Calculated properties

At the B2GP-PLYP-D3(BJ)//ωB97X-D3(BJ) level, the gas-phase dissociative electron attachment e⁻ + Ga(OEt)3 → Ga(OEt)2⁻ + OEt (remark: not checked against measurements; a structure keeps a stray imaginary mode) shows a thermochemical threshold energy at 0 K of 1.63 eV. According to ωB97M-V/SMD//B3LYP-D4, the aqueous oxidation of the Si-Si bond of Si(OH)3-SiH3 (a cluster model of silicon) by HO2⁻ (2 further explicit waters, etchant at 1 mol/L, multistep oxidation) (remark: this method missed its lab check) has an electronic energy of the reactant complex relative to the separated reactants of -79.7 kJ/mol, an electronic energy of the first transition state relative to the separated reactants (Si-O forms) of -55.1 kJ/mol, an electronic energy of the intermediate relative to the separated reactants (adduct) of -73.8 kJ/mol, an electronic energy of the second transition state relative to the separated reactants (Si-O forms, Si-Si breaks, O-O breaks and H transfer) of -46.5 kJ/mol and an electronic energy of the product complex relative to the separated reactants of -622.5 kJ/mol.